| Formula | Space group | Case | Functional | Remark | Surface energy [J/m²] |
|---|---|---|---|---|---|
| NbLaO3(011) surface | Pnma | - | r²SCAN | - | 1.08 |
| GaAl3O6 | Cm | (100) surface | r²SCAN | - | 0.82 |
| TiSi2O6(21-1) surface | C2/c | - | r²SCAN | perhaps lowered by a distortion | 1.42 |
| Bi4RhNi(011) surface | P21/c | ISPIN = 1 | r2SCAN+rVV10 | - | 0.87 |
| CoFe7(211) surface | Im-3m | - | r²SCAN | - | 2.66 |
| B2AsP(120) surface | Pmc21 | - | r2SCAN+rVV10 | - | 1.65 |
| VTi2O5(023) surface | Cmcm | - | r²SCAN | - | 0.95 |
| skutterudite Sn3Ir2Te3 | R-3 | (10-11) surface | r2SCAN+rVV10 | may be polar | 1.03 |
| V2B5(0001) surface | R-3m | - | r²SCAN | - | 0.74 |
| Zr2C(0001) surface | P-3m1 | - | r2SCAN+rVV10 | - | 1.55 |
| ZnCdHg2S4(010) surface | Cm | - | r²SCAN | - | 0.34 |
| BeSr2Sb2(010) surface | Ibam | - | r2SCAN+rVV10 | - | 0.61 |
| Ga3InS6(010) surface | Pc | - | r2SCAN+rVV10 | - | 0.75 |
| Hf2ScCd2NaS8(102) surface | P2221 | - | r2SCAN+rVV10 | - | 0.65 |
| Pt2W(013) surface | Immm | - | r²SCAN | - | 2.53 |
| 211 MAX phase AlCr2C(10-10) surface | - | ISPIN = 1 | GGA-PBEsol | - | 2.31 |